a learned potential predicts that amorphous As42Ge18Te32.8Se7.2 has a density of 4.975 g/cm^3, a number density of 32.54 atoms/nm³ and an average coordination number of 2.834.
r2SCAN with HSE06's shift predicts that glassy Ga–Sn–O (34.8 at.% Ga, 4.3 at.% Sn and 60.9 at.% O) (remark: a learned potential made the glass) has an index of refraction at 633 nm of 1.919.
DFT (r2SCAN) predicts that amorphous Al57Hf37Ta6 oxide (remark: a learned potential made the glass) has a total dielectric constant (electronic + ionic) of 14.2.
r2SCAN with HSE06's shift predicts that amorphous Ge38Te25Se23S14 (remark: a learned potential made the glass) has an index of refraction at 1550 nm of 3.379.